Computed values

crystal & case & method & result \\
\hline
bare Ru(0001) & ordered monolayer of the amine C4H11N (R-NH2 → RNH2*, R = butyl), 3.97 molecules per nm², 1 per cell & rev-vdW-DF2 & tail gauche bond count 0 per cell; avg. no. of bonds to substrate 1 per molecule; molecule–substrate bond length d(N–Ru) 2.24 angstrom \\
bare α-Al2O3(0001) & ordered monolayer of the thiol C8H18S (R-SH → RS* + H*, R = octyl, H* on a surface anion), 5.11 molecules per nm², 1 per cell & rev-vdW-DF2 & tail gauche bond count 0 per cell; avg. no. of bonds to substrate 1 per molecule; molecule–substrate bond length d(S–Al) 2.21 angstrom \\